Simulation summary

alpha-quartz GeO2 [P3121, #152], substitutional hafnium on the germanium site adjacent to a missing germanium atom (Hf_Ge–v_Ge)
functional: HSE06 hybrid DFT
remark: the host may rearrange around Hf_Ge–v_Ge(+2); a lower state of Hf_Ge–v_Ge(+2) may be missing; shallow levels aren't counted
highest stable q: 2 e

monoclinic Ga2O3, substitutional beryllium on the gallium site adjacent to substitutional calcium on the gallium site (Be_Ga–Ca_Ga)
functional: HSE06 hybrid DFT
remark: the host may rearrange around Be_Ga–Ca_Ga(+1); shallow levels aren't counted
highest stable q: 1 e

monoclinic HfO2 [P21/c], Ca on Hf's site next to interstitial H
functional: HSE06 hybrid DFT
remark: the host may rearrange around Ca_Hf–H_i(+2); shallow levels aren't counted
highest stable q: 2 e

c-BN, substitutional magnesium on the boron site adjacent to substitutional magnesium on the boron site (Mg_B–Mg_B)
functional: HSE06 hybrid DFT
remark: shallow levels aren't counted
highest stable q: 0 e
lower limit of the stable charge-state range: -2 e

MgO, substitutional lithium on the magnesium site adjacent to interstitial hydrogen (Li_Mg–H_i)
functional: HSE06 hybrid DFT
remark: shallow levels aren't counted
highest stable q: 0 e
lower limit of the stable charge-state range: -2 e

Si, phosphorus at a substitutional site adjacent to the silicon self-interstitial (P_Si–Si_i)
functional: HSE06 hybrid DFT
remark: P_Si–Si_i(+1) has rearranged away from the named sites; shallow levels aren't counted
highest stable q: 1 e

ZnGaInO4 [P2/m, #10], substitutional hafnium on the indium site adjacent to a missing oxygen atom (Hf_In–v_O), compositionally ordered alloy
functional: HSE06 hybrid DFT
remark: shallow levels aren't counted
highest stable q: 3 e
lower limit of the stable charge-state range: 1 e

ZnO, substitutional gallium on the zinc site adjacent to a missing oxygen atom (Ga_Zn–v_O)
functional: HSE06 hybrid DFT
remark: shallow levels aren't counted
highest stable q: 3 e
lower limit of the stable charge-state range: 1 e